{"compound": "a-InGaZnO (In:Ga:Zn = 1:3:2)", "system": "Ga atom (bonded to 4 O at 1.81 to 1.92 Å), defect-free, quenched sample 1", "method": "HSE06 on r2SCAN geometries", "remark": "such values missed their lab check; a learned potential made the glass", "⁷¹Ga quadrupole coupling constant (C_Q) [MHz]": -15.1}
{"compound": "amorphous InGaZnO4 of low density (4.75 g/cm³)", "system": "Ga atom (bonded to 4 O; 3.56 Å from the defect) at interstitial H (charge +1; as a hydroxyl; nearest metals Ga at 2.4 Å, In at 2.7 Å, Zn at 2.9 Å, In at 2.9 Å and Zn at 3.2 Å)", "method": "HSE06 on r2SCAN geometries", "remark": "such values missed their lab check; a learned potential made the glass", "⁷¹Ga quadrupole coupling constant (C_Q) [MHz]": 15.1}
{"compound": "amorphous InGaO_x (In/Ga = 1/1)", "system": "Ga atom (bonded to 6 O; 3.29 Å from the defect) at an O vacancy (charge 0; the missing O was bonded to 1 In and 2 Ga; nearest metals Ga at 1.6 Å, In at 1.6 Å, Ga at 2.7 Å, Ga at 3.0 Å and In at 3.2 Å)", "method": "HSE06 on r2SCAN geometries", "remark": "such values missed their lab check; a learned potential made the glass", "⁷¹Ga quadrupole coupling constant (C_Q) [MHz]": -11.7}
{"compound": "amorphous In-Ga-Zn oxide (In:Ga:Zn = 1:2:1)", "system": "Ga atom (with a share of the trapped electrons; neighbours O at 1.86, 1.90 and 1.91 Å; nearest metal In at 2.60 Å; 3.02 Å from the defect) at an O vacancy holding one H (charge -1; as H on metal; the missing O was bonded to 1 In, 1 Ga and 1 Zn; nearest metals Ga at 1.7 Å, In at 2.1 Å, Zn at 2.5 Å, Ga at 2.9 Å and Ga at 3.1 Å)", "method": "HSE06 on r2SCAN geometries", "remark": "such values missed their lab check; a learned potential made the glass; it may ionize in a larger cell; metals trap two of the electrons, and in HSE06 such forms are almost never as stable as charge +1; the sign means little, as η is near 1", "⁷¹Ga quadrupole coupling constant (C_Q) [MHz]": -15.6, "quadrupolar asymmetry": 0.95}
{"compound": "a-InGaZnO (In:Ga:Zn = 2:2:1)", "system": "Ga atom (bonded to 4 O at 1.84 to 1.90 Å), defect-free, quenched sample 3", "method": "r2SCAN with semicore states", "remark": "such values missed their lab check; a learned potential made the glass; the sign means little, as η is near 1", "⁷¹Ga quadrupole coupling constant (C_Q) [MHz]": 14.3}
{"compound": "a-InGaZnO (In:Ga:Zn = 2:1:1)", "system": "Ga atom (bonded to 5 O; 3.76 Å from the defect) at an O vacancy holding one H (charge +1; as H on metal; the missing O was bonded to 2 Ga and 1 Zn; nearest metals Ga at 1.8 Å, Zn at 1.9 Å, Ga at 2.6 Å, Ga at 2.7 Å and Ga at 3.7 Å)", "method": "r2SCAN meta-GGA", "remark": "such values missed their lab check; a learned potential made the glass", "⁷¹Ga quadrupole coupling constant (C_Q) [MHz]": 9.5, "quadrupolar asymmetry": 0.88}
{"compound": "amorphous-phase Ga2O3", "system": "Ga atom (bonded to 5 O; 3.81 Å from the defect) at interstitial H (charge -1; as H on metal; nearest metals Ga at 1.6 Å, Ga at 2.3 Å, Ga at 2.6 Å, Ga at 2.7 Å and Ga at 3.1 Å)", "method": "HSE06 on r2SCAN geometries", "remark": "such values missed their lab check; a learned potential made the glass; usually not the lowest form at this charge; includes a lasting rearrangement of the glass", "⁷¹Ga quadrupole coupling constant (C_Q) [MHz]": -19.1}